Simulation summary

Within r2SCAN+rVV10 on rescaled rev-vdW-DF2 geometries, B in-diffusion at the Ni-terminated δ-Ni2Si(100) surface (axes b < a < c, 1.9 B atoms/nm², from its most stable site on the surface to that up to 2.15 Å deep) (remark: not checked against measurements) is found to have an overall barrier height excluding zero-point energy of 0.82 eV.
Within LAK ΔSCF on r2SCAN geometries, a Ga atom (with a share of the trapped electrons; neighbours O at 1.83, 1.91 and 1.94 Å; nearest metal Ga at 2.43 Å; 2.36 Å from the defect) at an O vacancy holding one H (charge -1; as H on metal; the missing O was bonded to 2 In and 1 Ga; nearest metals In at 1.6 Å, Ga at 2.4 Å, In at 2.4 Å, Ga at 2.8 Å and Zn at 3.1 Å) in amorphous In-Ga-Zn oxide (In:Ga:Zn = 2:3:1) (remark: not checked against measurements; a learned potential made the glass; metals trap two of the electrons, and in HSE06 such forms are almost never as stable as charge +1; without the cell's charged background, about 0.2 eV higher per unit of positive charge) is found to have a Ga 2p chemical shift in binding energy, referenced to the average of all Ga sites in the defect-free film of -0.39 eV.
The bound P–vacancy pair, with the vacancy on the Zr site, in zirconium(III) nitride [#225] (P next to 1 N, including the vacancy's formation, P taken from PH3 with release of H2, removed Zr referred to the pure element) was studied in RPBE on rescaled r2SCAN geometries (remark: not checked against measurements), where its heat of solution without zero-point correction equals 5.54 eV and its solution energy including r2SCAN zero-point energy equals 5.37 eV.
gas-phase protolytic ligand exchange between In(CH3)3 and HN(CH3)2 forming In(N(CH3)2)(CH3)2 and CH4 was studied in transition-state theory with Eckart tunneling on PBE0-D3(BJ)//ωB97X-D3(BJ) (remark: the same calculation in ωB97M-V missed its lab check on rates), where its log10 k at 100 °C (high-pressure limit, k in cm³ molecule⁻¹ s⁻¹) equals -21.9, its log10 k at 200 °C (high-pressure limit, k in cm³ molecule⁻¹ s⁻¹) equals -20.6, its log10 k at 300 °C (high-pressure limit, k in cm³ molecule⁻¹ s⁻¹) equals -19.6 and its log10 k at 400 °C (high-pressure limit, k in cm³ molecule⁻¹ s⁻¹) equals -18.9.